DFT results

CaAl2SiGeO8 in P3
functional: PBEsol
electron effective mass: 0.47 m_0

Ag$_{6}$AsPS$_{8}$ in #6, -0.8% uniaxial strain along [100]
functional: HSE06
a-axis lattice constant: 6.574 Å
b: 7.853 Å
lattice constant c: 6.958 Å
density: 4.666 g/cm^3
average nearest-neighbor distance ⟨d$_{NN}$⟩: 2.279 Å
shortest S–X distance (X in the first shell): 2.047 Å

Pt$_{2}$Pd$_{2}$Mg in #71, on the lattice of Pt2Pd2Zn
functional: rev-vdW-DF2
D(E) averaged from about 0.2 eV below to about 0.2 eV above E$_{F}$: 0.971 states/eV per atom

CsK2InCl6 in R3
functional: SG4
electron effective mass: 0.84 m_0

Ti$_{3}$Si$_{4}$C$_{7}$ in #160
functional: r2SCAN
cell volume per atom: 11 Å³/atom

Pd$_{2}$AgSn in #225
functional: LDA
D(E) averaged from about 0.2 eV below to about 0.2 eV above E$_{F}$: 0.397 states/eV per atom
average electron speed at the Fermi level: 9.064 10⁵ m/s

YTiS in #129
functional: r2SCAN
D(E) averaged from about 0.2 eV below to about 0.2 eV above E$_{F}$: 0.426 states/eV per atom
spin polarisation near the Fermi level: -19.40 %
largest local spin magnetic moment μ$_{spin}$: 0.723 μ_B

Ru$_{2}$Cu in #187
functional: r2SCAN
magnetization M: 0.2 μB per atom